First-principles data

| crystal | space group | case | method | d_min(Cl-Ti) [Å] | distance between the Cl atom and the closest Ti site of the perfect lattice [Å] |
|---|---|---|---|---|---|
| Ti | P63/mmc | interstitial Cl, most stable site, Cl next to 6 Ti | DFT-r2SCAN | 2.29 | 2.05 |